Sb_4 cluster on Si(111):H with each top-layer Si atom bonded to one H, most stable configuration found, no reaction with the surface
functional: HSE06+D3(BJ)//r²SCAN+rVV10
remark: the same calculation in r2SCAN+rVV10 missed its lab check
binding energy per atom against free atoms (positive if bound): 2.45 eV